DFT results

When Mg₃NSb [No. 221] (pressure: 10 GPa) is calculated with r2SCAN, the lattice parameter a is 4.206 Å, the density is 4.657 g/cm3, the average nearest-neighbor distance is 2.277 Å, the distance from nitrogen to the closest atom in its first coordination shell is 2.103 Å, the d_max from N to its first coordination shell is 2.103 Å and the volume change is -8.998 %. We ran PET-MAD-S 1.6 (machine-learned potential) on Hg₂GeSiAs₄ [No. 121] (remark: without LO-TO splitting) and found that its top zone-centre optical mode is 366 cm^-1. When Rb₂KTlBr₄ (rubidium potassium thallium bromide) [No. 10] is calculated with PBEsol (remark: without LO-TO splitting), the top zone-centre optical mode is 117 cm^-1. We ran PBEsol on Ca₂Ga₄Se₇S [No. 6] and found that its isotropic aggregate VS is 2.209 km s⁻¹ and its elastic-constant Debye temperature TD is 253.0 K. We ran HSE12s on ordered Ga₀.₅Al₀.₅Sb [No. 160] and found that its lowest ω_opt(Γ) (< 0 if imaginary) is 43.08 cm^-1. When Sn₃S₃Se₂Te [No. 156] is calculated with LDA (remark: doubtful: it includes the strain energy of another functional's geometry), the heat of formation is -0.31 eV/atom. We ran PBEsol on Li2MgZnH6 [R3] (at 3 GPa) and found that its mean atomic volume is 8.2 Å³/atom. When the Ni-Cu-Sn compound NiCu₂Sn₄ [No. 12] is calculated with r2SCAN, the lowest ω_opt(Γ) (< 0 if imaginary) is 74.11 cm^-1. We ran PET-OMat-S (machine-learned potential) on In2Al3N5 [R3m] and found that its average κL at 300 K is 66.56 W/m-K, its κL perpendicular to c at 300 K is 80.44 W/m-K, its κL along the c axis at 300 K is 38.81 W/m-K and its directionally averaged lattice thermal conductivity at 300 K without isotope scattering is 67.07 W/m-K. We ran HSE06 on the Ru-Rh-Ga compound RuRh₄Ga₅ [No. 123] and found that its mean atomic volume is 13.4 Å³/atom. When Li₃YP₂ (lithium yttrium phosphide) [No. 164] is calculated with WC, the heat of formation is -1.05 eV/atom. We ran PET-MAD-S 1.6+D3(BJ) (machine-learned potential) on BSe [R-3m] (+1.6% biaxial strain in the (0001) plane, other dimensions held) and found that its lowest ω_opt(Γ) (< 0 if imaginary) is 129.2 cm^-1.